We ran GGA-PBEsol on substitutional Sb on the Si site (SbSi) in gamma-yttrium disilicate (1 out of 8) and found that its total spin moment ms of the cell is 1 Bohr magnetons and its maximum local spin moment is 0.233 Bohr magnetons.
When Si substituting for Ga (site 3 of 8) in Ga8Se5S3 (P3m1) (4.17% Si) is calculated with rev-vdW-DF2 (remark: doubtful), the total spin moment ms of the cell is 0.103 Bohr magnetons and the maximum local spin moment is 0.003 Bohr magnetons.
We ran TPSS on a neutral interstitial Li atom (Li_i) in LaZr2NbO8 (I-4, No. 82) (simulation box of 24 atoms) and found that its total spin moment ms of the cell is 1 Bohr magnetons and its maximum local spin moment is 0.300 Bohr magnetons.
We ran MS-B86bl on P substituting for O (next to 2 Ge) in Ba2CuGe2O7 (P-421m) (1 in 28) and found that its total spin moment ms of the cell is 5 Bohr magnetons and its maximum local spin moment is 0.673 Bohr magnetons.
When substitutional Ag on the Ge site (AgGe) in Zr3GeO8 (I-42m, No. 121) (1 out of 4) is calculated with r²SCAN, the total spin moment ms of the cell is 1 Bohr magnetons and the maximum local spin moment is 0.489 Bohr magnetons.
We ran r2SCAN+rVV10 on Sb substituting for Rh in ZnRhF6 (R-3) (1 in 4) and found that its total spin moment ms of the cell is 2 Bohr magnetons and its maximum local spin moment is 0.423 Bohr magnetons.
When substitutional Sn on the vanadium site (Sn_V) in Ca3VN3 (Cmcm, No. 63) (1 out of 4) is calculated with DFT-LDA, the total spin moment ms of the cell is 0.919 Bohr magnetons and the maximum local spin moment is 0.110 Bohr magnetons.
We ran HSE06+D3(BJ) on Ta substituting for Bi (next to 3 Bi) in Bi3Te2S (P-3m1) (1 in 18) (remark: doubtful: a missing or small moment may come from starting with too little spin, or none) and found that its total spin moment ms of the cell is 0.000 Bohr magnetons and its maximum local spin moment is 0.000 Bohr magnetons.
We ran HISS on Se substituting for O in CaMn3V4O12 (Im-3) (1 in 24) and found that its total spin moment ms of the cell is 38 Bohr magnetons and its maximum local spin moment is 4.367 Bohr magnetons.
We ran GGA-PBEsol on substitutional B on the Be site (BBe) in Be3ZnTe4 (P-43m, No. 215) (8.33% B doping) (remark: doubtful: the moment doesn't fit the electron count, so bands are partly filled on this k-mesh) and found that its total spin moment ms of the cell is 0.857 Bohr magnetons and its maximum local spin moment is 0.191 Bohr magnetons.
We ran GGA-PBEsol on Te substituting for I in RbSr2O6I (R-3) (1 in 4) and found that its total spin moment ms of the cell is 1 Bohr magnetons and its maximum local spin moment is 0.124 Bohr magnetons.
We ran GGA-PBEsol on Li substituting for In in YInO3 (P63cm) (1 in 6) and found that its total spin moment ms of the cell is 2 Bohr magnetons and its maximum local spin moment is 0.364 Bohr magnetons.
When substitutional Br on the O site (BrO) (3-fold site) in wolframite-type zinc tungstate (1 out of 16) is calculated with r²SCAN, the total spin moment ms of the cell is 1 Bohr magnetons and the maximum local spin moment is 0.401 Bohr magnetons.
When Ag substituting for Mn (next to 4 Al and 4 Mn) in Mn2CoAl (F-43m) (25% Ag) is calculated with N12 (remark: doubtful: the moment doesn't fit the electron count, so bands are partly filled on this k-mesh), the total spin moment ms of the cell is 6.852 Bohr magnetons and the maximum local spin moment is 2.625 Bohr magnetons.
We ran GGA-PBEsol on substitutional Br on the Te site (BrTe) (6-fold site) in AgTeO3 (P21/m, No. 11) (1 out of 8) and found that its total spin moment ms of the cell is 1 Bohr magnetons and its maximum local spin moment is 0.305 Bohr magnetons.
When substitutional Pb on the Tl site (PbTl) in Na2YTlBr6 (R3, No. 146) (1 out of 4) is calculated with r²SCAN, the total spin moment ms of the cell is 1 Bohr magnetons and the maximum local spin moment is 0.413 Bohr magnetons.